DFT results

Ga₂GeO₅ (space group Pnnm), tin substitutional on gallium (SnGa) (6-fold site), 1/8 substitution / r²SCAN+rVV10 (remark: doubtful: it includes the strain energy of another functional's geometry) / substitution energy E_sub 2.43 eV
Zr₄MnRh₃ (space group P4/mmm), tantalum substitutional on zirconium (TaZr) (8-fold site), 1/16 substitution / BEEF-vdW (remark: doubtful: it includes the strain energy of another functional's geometry) / substitution energy E_sub 1.11 eV
Ta2Nb2RuCo7 (space group C2/m), Pt substituting for Co (site 3 of 4), 1 in 21 / MACE-MPA-0 (machine-learned potential) / substitution energy E_sub -0.51 eV
Rh₃In (space group I4/mmm), zinc substitutional on indium (ZnIn), 1/8 substitution / r²SCAN / substitution energy E_sub 0.16 eV
zeta′-Au₅Sn, gallium substitutional on gold (GaAu) (next to 9 Au and 3 Sn), 1/20 substitution / HSE06 (remark: doubtful) / substitution energy E_sub -0.09 eV
In5GaN4As2 (space group P1), Sn substituting for As (next to 1 Ga and 3 In), 1 in 4 / r²SCAN+rVV10 / substitution energy E_sub 1.76 eV
LiScRhSb (space group F-43m), nickel substitutional on rhodium (NiRh), 1/8 substitution / vdW-DF-cx (remark: doubtful: it includes the strain energy of another functional's geometry) / substitution energy E_sub 1.80 eV
Ba7In3O2 (space group P2/m), La substituting for Ba (site 3 of 4), 1 in 14 / r²SCAN / substitution energy E_sub -0.31 eV
Ti₂W (space group P-3m1), tantalum substitutional on titanium (TaTi), 1/36 substitution / PET-OMat-S (machine-learned potential) / substitution energy E_sub 0.00 eV
ScFe4Ga (space group F-43m), W substituting for Sc, 1 in 4 / r²SCAN / substitution energy E_sub 1.54 eV
Ba₁₀Bi₄O₃ (space group I4/mmm), indium substitutional on bismuth (InBi) (9-fold site), 1/8 substitution / HSE06 / substitution energy E_sub 1.30 eV
Cu₂ZnSiSSe₃ (space group Cm), aluminum substitutional on zinc (AlZn), 1/4 substitution / GGA-PBEsol (remark: doubtful) / substitution energy E_sub 0.66 eV
ordered W₀.₂Mo₀.₈S₀.₈Se₁.₂, tellurium substitutional on selenium (TeSe) (site 1 of 6) in a sheet, 1/12 substitution / HSE06 / substitution energy E_sub 0.74 eV
TaWS₂Se₂ (space group R3m), bromine substitutional on selenium (BrSe) (next to 3 W), 1/8 substitution / optB88-vdW (remark: doubtful: it includes the strain energy of another functional's geometry) / substitution energy E_sub 0.74 eV
CsLaTe₂ (space group R-3m), phosphorus substitutional on tellurium (PTe), 1/14 substitution / GGA-PBEsol / substitution energy E_sub 2.27 eV
Sr2ZnNSb (space group P21/m), Al substituting for Zn, 1 in 8 / LDA (remark: doubtful: it includes the strain energy of another functional's geometry) / substitution energy E_sub -0.07 eV
trirutile ZnTa₂O₆, hafnium substitutional on tantalum (HfTa), 1/8 substitution / HSE06 (remark: doubtful: it includes the strain energy of another functional's geometry) / substitution energy E_sub 1.37 eV
YV₆Sn₆ (space group P6/mmm), bismuth substitutional on tin (Bi_Sn) (6-fold site), 1/18 substitution / GGA-PBEsol / substitution energy E_sub 0.77 eV
rock-salt MgSe, iridium substitutional on magnesium (IrMg), 1/16 substitution / SCAN+rVV10 / substitution energy E_sub 4.99 eV
hcp Ni (space group P63/mmc), Si substituting for Ni, 1 in 36 / r²SCAN / substitution energy E_sub -1.54 eV
Ga₂Al₂N₃P (space group R3m), mercury substitutional on aluminum (HgAl) (3-fold site), 1/8 substitution / BEEF-vdW (remark: doubtful: it includes the strain energy of another functional's geometry) / substitution energy E_sub 3.29 eV
Ca₈Sb₅Te (space group I-4), lead substitutional on antimony (PbSb) (site 1 of 2), 1/10 substitution / HSE06 / substitution energy E_sub 1.60 eV
LaCo3Ga2 (space group P6/mmm), Zn substituting for Ga, 1 in 12 / r²SCAN / substitution energy E_sub 0.39 eV
MgPd₇Te₂ (space group Fmmm), bromine substitutional on tellurium (BrTe), 1/6 substitution / r²SCAN / substitution energy E_sub 1.05 eV